Calculated properties

the hexagonal YH3O3(0001) surface (3.5 Å film) was studied in PBEsol, where its surface energy σ equals 0.31 J/m².
Within r2SCAN, CrCo4Ga3 (space group P4/mmm) (remark: doubtful: the cells may be in different spin or electronic states, so their differences needn't come from the stated change) is found to have a D(E) averaged from about 0.4 eV below to about 0.4 eV above EF of 0.475 states/eV per atom, a spin polarization near EF of 44.34 % and a maximum site-projected spin moment of 1.794 μ_B.
Within MACE-MPA-0 (machine-learned potential), potassium incorporated on the barium sublattice (site 1 of 2) in Ba2PtCu (space group R3m) (1 in 14) is found to have a ΔE_sub of 0.82 eV.
SnGeS4 (space group I-4) was studied in PBEsol, where its average volume per atom equals 25.4 Å3/atom.
TiNiSi (space group P-62m) was studied in HISS, where its D(E) averaged from about 0.2 eV below to about 0.2 eV above EF equals 0.365 states/eV per atom.
The neutral arsenic vacancy (site 6 of 8) in GaAl3As4 (space group R3m) (48-atom cell, from the pure elements) was studied in MACE-MPA-0 (machine-learned potential), where its E_form equals 3.43 eV.
The (11-20) surface of Eu2O2S (space group P-3m1) (5.8 Å film) was studied in HSE06, where its net magnetic moment μ equals 2.40 μB/atom.
Within PBEsol, a (110) film of Sc2CuS (about 10 Å thick (on the ordered crystal's own axes), with Al for the outermost Sc) is found to have a D(E) averaged from about 0.2 eV below to about 0.2 eV above EF of 0.625 states/eV per atom.
Neutral hafnium on the vanadium site in Hf2V3Rh (space group R-3m) (24-atom cell, from the pure elements) was studied in rev-vdW-DF2 (remark: doubtful: it includes the strain energy of another functional's geometry), where its E_form equals 0.71 eV.
Within SevenNet-l3i5 (machine-learned potential), In6AlAs6Sb (space group R3m) is found to have a formation energy from the elements of -0.22 eV per atom.
Within LDA, iridium incorporated on the indium sublattice in zinc-blende InP (space group F-43m) (1 in 16) (remark: doubtful: the moment doesn't fit the electron count, so bands are partly filled on this k-mesh) is found to have a total magnetization of the cell of 0.624 μ_B and a maximum site-projected spin moment of 0.211 μ_B.
Within BEEF-vdW, Au5Ag (space group Cmmm) (remark: doubtful) is found to have a D(E) averaged from about 0.4 eV below to about 0.4 eV above EF of 0.262 states/eV per atom.